First-principles data

DFT-PBEsol run on La3FeGa3Ge2 (P-62m) finished: elastic constant C33 = 156.0 GPa, elastic constant C44 = 70.82 GPa, Poisson's ratio (Hill average) = 0.260, longitudinal speed of sound in a polycrystal = 4.350 km/s, transverse speed of sound in a polycrystal = 2.476 km/s, elastic Debye temperature = 296.6 K
DFT (r2SCAN) run on ZrTa2N (P4/nmm), (100) surface, 4.9 Å film finished: mean distance to the nearest neighbour = 2.241 Å, distance between the film's outermost nuclei = 3.166 Å, shortest distance between two atoms = 1.955 Å
rev-vdW-DF2 run on YNiIn (P31m), Y-site Sc (Sc(Y)), site fraction 1/9 (remark: doubtful: it includes the strain energy of another functional's geometry) finished: substitution energy = 0.2 eV
DFT-PBEsol run on Zr5GeSb3 (P6_3/mcm), Ge-site Ga (Ga(Ge)), site fraction 1/4 finished: substitution energy = 0.2 eV
r2SCAN+rVV10 run on CsCuF3 (100) (P4/mbm), 12.9 Å slab finished: electron affinity = 5.7 eV
HISS run on CaIn2Ga2 (I4/mmm) finished: density of states within about 0.2 eV of the Fermi level = 0.206 states/eV per atom
DFT (r2SCAN) run on Zr3Ni4As2Sb2 (I-42m) finished: mean electron effective mass = 0.43 m_e
DFT-PBEsol run on Cu3Sn (P63/mmc), (11-20) surface, 13.7 Å film finished: work function = 4.5 eV
DFT (r2SCAN) run on Co2Ni2Cu3 (0001) (R-3m), 14.3 Å slab finished: net magnetic moment = 0.8 μB/atom
PET-OMAD-S (machine-learned potential) run on Ba3Ir4In4 (I-42m), neutral Ir-on-In antisite, 33-atom cell, from the pure elements finished: formation energy = 1.3 eV
DFT (r2SCAN) run on Rh2O3(II)-type Fe2O3 (Pbcn), (100) surface, 10.3 Å film finished: work function = 5.0 eV; vs lab value: Fe2O3 (R-3c): work function = 5.4 eV (average for clean surface)
hybrid DFT (HSE06) run on BaCd (110) (Pm-3m), 8.8 Å slab finished: work function = 2.5 eV
HSE12 run on MnPd3Al4 (110) (P4/mmm), 4.2 Å slab finished: density of states within about 0.2 eV of the Fermi level = 0.245 states/eV per atom, spin polarisation near the Fermi level = -16.93 %, largest spin moment on one atom = 4.120 μB
GAM run on Sc5PBi4 (Immm) (remark: doubtful: it includes the strain energy of another functional's geometry) finished: formation energy = -0.2 eV/atom
HSE12s run on TiAlTa2C4 (P2/m), neutral antisite Ti on the Al sublattice (Ti(Al)), 32 atoms per supercell finished: density of states within about 0.4 eV of the Fermi level = 0.188 states/eV per atom
OFR2 run on La9In3C2 (P-3m1) finished: density of states within about 0.4 eV of the Fermi level = 0.835 states/eV per atom
GAM run on Zr2Sn (110) (I4/mmm), 13.1 Å slab (remark: doubtful: it includes the strain energy of another functional's geometry) finished: surface energy = 1.6 J/m2
DFT (r2SCAN) run on Mg2Rh3Ge2 (10-11) (R-3m), 3.6 Å slab finished: density of states within about 0.2 eV of the Fermi level = 0.684 states/eV per atom
HSE06+D3 run on Sc2S3 (P-3m1), sheet, 2 layers finished: electron affinity = 4.8 eV
DFT (r2SCAN) run on Sc6RuP2 (P31m), Zr substituting for Sc (11-fold site), 1 in 18 finished: density of states within about 0.4 eV of the Fermi level = 0.855 states/eV per atom
hybrid DFT (HSE06) run on ScHf5C6 (C2/m), Hf-site Nb (Nb(Hf)) (site 1 of 3), site fraction 1/20 (remark: doubtful: it includes the strain energy of another functional's geometry) finished: substitution energy = -0.2 eV
r2SCAN+D3(BJ) run on Pt4AgPdGe2 (Cm) finished: volume = 15 Å³/atom
r2SCAN+SOC run on Y6Rh5Cu (Cmmm), (010) surface, 7.2 Å film (remark: doubtful) finished: density of states within about 0.2 eV of the Fermi level = 0.619 states/eV per atom
hybrid DFT (HSE06) run on PdAuIn2 (10-10) (P-3m1), 10.9 Å slab (remark: doubtful: it includes the strain energy of another functional's geometry) finished: surface energy = 0.7 J/m2
hybrid DFT (HSE06) run on LaSb5O12 (R-3m), Sb-site Bi (Bi(Sb)) (6-fold site), site fraction 1/10 (remark: doubtful: it includes the strain energy of another functional's geometry) finished: substitution energy = 2.9 eV
rVV10 run on Hf3PtSe8 (C2/m), neutral Se vacancy (site 3 of 4), 36-atom cell (remark: doubtful) finished: net spin moment of the cell = 0.222 μB, largest spin moment on one atom = 0.074 μB
BEEF-vdW run on NaSr3Sb2H (Immm), (010) surface, 12.2 Å film finished: ionization energy = 2.8 eV
HISS run on KCuTe, (11-20) film, about 11 Å thick (on the ordered crystal's own axes), with Cs for the outermost K finished: computed smallest direct gap = 2.608 eV
vdW-DF-C09 run on Pd4Au4Bi (I4/mmm), (100) surface, 8.7 Å film (remark: doubtful: it includes the strain energy of another functional's geometry) finished: surface energy = 1.7 J/m2
hybrid DFT (HSE06) run on Tl2Cu2GeTe4 (110) (Fmm2), 8.3 Å slab finished: mean distance to the nearest neighbour = 2.732 Å, distance between the film's outermost nuclei = 7.313 Å, shortest distance between two atoms = 2.551 Å
SevenNet-0 (machine-learned potential) run on Na2ThAg2Se4 (001) (C2/m), 20.8 Å slab finished: surface energy = 0.1 J/m2
PET-MAD-S 1.6 (machine-learned potential) run on HfZrTi2N4 (P4mm) finished: shear modulus (Hill average) = 136.7 GPa, Young's modulus (Hill average) = 341.4 GPa, elastic constant C11 = 413.9 GPa, elastic constant C12 = 200.9 GPa, elastic constant C13 = 91.00 GPa, elastic constant C33 = 445.9 GPa